{"formula": "interstitial H in loosely packed, low-density amorphous InGaZnO4 (5.24 g/cm³)", "case": "model 8 (168 atoms/cell), Fermi level at EC, reservoir ½H2", "xc": "HSE06", "remark": "a learned potential made the glass; not checked against measurements; includes a lasting rearrangement of the glass", "energy of formation at the most favourable site as a hydroxyl group with two neighbouring trapped electrons (charge -1) [eV]": 0.16}